First-principles data

Formula  Space group  Theory  Result
La₄CoIn  C2/m, No. 12  r2SCAN meta-GGA  average Bader volume of La 29.0 Å³; average Bader volume of Co 21.1 Å³; average Bader volume of In 43.2 Å³
CaMn3O5  P21/m  r2SCAN+U  average Bader volume of Ca 11.1 Å³; average Bader volume of Mn 8.6 Å³; average Bader volume of O 12.4 Å³
BaMgSiSe4  P21/m  r2SCAN+rVV10  average Bader volume of Ba 27.8 Å³; average Bader volume of Mg 6.8 Å³; average Bader volume of Si 7.9 Å³; average Bader volume of Se 36.0 Å³
Sc₈CAs₃Se₄  R-3m, No. 166  r2SCAN meta-GGA  average Bader volume of Sc 11.0 Å³; average Bader volume of C 21.0 Å³; average Bader volume of As 28.8 Å³; average Bader volume of Se 29.3 Å³
Ba₃Pt₂Ag₄  C2/m, No. 12  r2SCAN meta-GGA  average Bader volume of Ba 27.0 Å³; average Bader volume of Pt 31.8 Å³; average Bader volume of Ag 26.5 Å³
C₈H₉F₈N₄NiSb  P4/nmm, No. 129  r2SCAN+rVV10  average Bader volume of Ni 8.9 Å³; average Bader volume of Sb 8.2 Å³; average Bader volume of C 9.2 Å³; average Bader volume of N 12.8 Å³; average Bader volume of H 4.5 Å³; average Bader volume of F 15.4 Å³
Ba₃Te₂Br  C2/m, No. 12  r2SCAN+rVV10  average Bader volume of Ba 30.5 Å³; average Bader volume of Te 54.3 Å³; average Bader volume of Br 42.7 Å³
Sc₄Pt₂AgGa  R-3m, No. 166  r2SCAN meta-GGA  average Bader volume of Sc 10.9 Å³; average Bader volume of Pt 29.4 Å³; average Bader volume of Ag 22.9 Å³; average Bader volume of Ga 22.1 Å³